[PBE0-D3(BJ)/SMD//B3LYP-D4] H₃O⁺-assisted cleavage of the Si–N bond of Si(NHSiH₃)₂(NH₂)-NH₂ (a Si3N4 model cluster) by H₃PO₄ in water, 1 M pre-complexed etchant, +3 explicit H2O, associative route (remark: this method missed its lab check; ωB97M-V's Si-N barriers are far below those from measured etch rates): Gibbs energy barrier at 25 °C (largest rise from the reactants or any minimum reached first) = 27.4 kJ/mol, log10 of the Eyring rate per bond in s⁻¹ (25 °C, 1 mol/L of preassociated etchant) = 8.0
[ωB97M-V/SMD//B3LYP-D4] the aqueous cleavage of the Si-O bond of Si(OH)3-OAs(OH)2 (a cluster model of arsenic-doped oxide) by H2F3⁻, 3 further explicit waters, etchant at 1 mol/L, associative path (remark: this method missed its lab check): Gibbs energy barrier at 25 °C (largest rise from the reactants or any minimum reached first) = 51.4 kJ/mol, log10 of the Eyring rate per bond in s⁻¹ (25 °C, 1 mol/L of etchant) = 3.8, log10 of the second-order Eyring rate constant per bond in L mol⁻¹ s⁻¹ (25 °C, dilute limit) = 3.8